- La3AlN in R-3m, S substituting for N, 1 in 7: r²SCAN lattice constant a 7.290 Å, lattice constant c 8.923 Å, mean distance from the doped site to its 6 nearest neighbours 2.769 Å, change in volume per atom 3.213 %
- Y3Ni8Ag in R3m, no. 160: r²SCAN lattice constant a 4.959 Å, lattice constant c 24.45 Å
- Hg6SeTe5 in P2, no. 3: r²SCAN lattice constant a 7.984 Å, lattice constant b 4.686 Å, lattice constant c 10.30 Å
- Ti in P6/mmm, no. 191, substitutional Si (11-fold site), substituted fraction x = 1/36: r²SCAN lattice constant a 4.556 Å, lattice constant c 2.817 Å, mean distance from the doped site to its 11 nearest neighbours 2.813 Å, change in volume per atom -0.772 %